DFT results

## gaseous TaFCl, name: chlorofluorotantalum
ωB97M-V//ωB97X-D3(BJ) results
remark: the doublet is spin-contaminated, so the true gap may differ much; a ground state's spin is unsure
electronic energy difference E(doublet) − E(quartet): 0.00 eV